Computed values

HgCu4 (I4/m)
functional: WC
remark: without LO-TO splitting
highest-frequency Γ mode without LO–TO splitting: 218 cm^-1

ε-NiIn
functional: LDA
density of electronic states g(E) within roughly 0.2 eV on either side of the Fermi level: 0.526 states/eV per atom

Sb3Se2 (I4/mmm)
functional: SCAN+rVV10
cell volume per atom: 26.2 Å^3/atom

ordered In0.5Al0.5P (P-4m2), external pressure of 1 GPa
functional: PBEsol
cell volume per atom: 22.5 Å^3/atom